With r2SCAN meta-GGA, we obtain for intermetallic BaSn5 [P6/mmm] (remark: doubtful) a density of states within about 0.4 eV of the Fermi energy of 0.402 states/eV per atom. Calculations on the Zn_Co defect in intermetallic CoAgAl4 [R-3m] (1 in every 4 substituted) with r2SCAN meta-GGA yield a density of states within about 0.4 eV of the Fermi energy of 0.435 states/eV per atom. With DFT-LDA, we obtain for the C_N defect in rock-salt ZrN (12.5% C doping) a density of states within about 0.4 eV of the Fermi energy of 0.313 states/eV per atom. Calculations on GaAl3N3P [P3m1] with r2SCAN meta-GGA yield a density of states within about 0.4 eV of the Fermi energy of 0.053 states/eV per atom. Calculations on intermetallic In2SnPb [I-42d] with optB88-vdW yield a density of states within about 0.4 eV of the Fermi energy of 0.547 states/eV per atom. With DFT (PBEsol), we obtain for TaWGe2Si2 [Cm] a density of states within about 0.4 eV of the Fermi energy of 0.259 states/eV per atom and an E_mix (ref. WGeSi and TaGeSi, both Cm) of -2.762 meV atom⁻¹. With r²SCAN+rVV10, we obtain for C15 HfW2 [Fd-3m] a density of states within about 0.4 eV of the Fermi energy of 0.411 states/eV per atom. Calculations on Sn substituting for Ti in VTiCN [R3m] (14.3% Sn) with LAK yield a density of states within about 0.4 eV of the Fermi energy of 0.423 states/eV per atom. With r²SCAN+rVV10, we obtain for the neutral V_C defect (next to 4 Mo and 2 W) in tungsten molybdenum carbide (WMoC) [P21212] (periodic cell with 24 atoms) a density of states within about 0.4 eV of the Fermi energy of 0.502 states/eV per atom. With DFT (PBE), we obtain for the (11-20) surface of nickeline (NiAs) [P63/mmc] (5.5 Å film) a density of states within about 0.4 eV of the Fermi energy of 0.672 states/eV per atom. Calculations on titanium iron nickel oxide (Ti2FeNi3O8) [C2/m] with DFT (PBEsol) yield a density of states within about 0.4 eV of the Fermi energy of 0.605 states/eV per atom, a near-EF spin polarization of -63.25 %, a largest local magnetic moment (spin contribution) of 2.668 μB and an E_mix (ref. Fe3Ni3O8 and Ti3Ni3O8, both R-3m) of 32.79 meV atom⁻¹. With DFT-LDA, we obtain for TaMo3S4Se4 [P3m1] (remark: doubtful: the average over energy may be far from the value at the Fermi level itself, and can even change the other way) a density of states within about 0.4 eV of the Fermi energy of 0.208 states/eV per atom.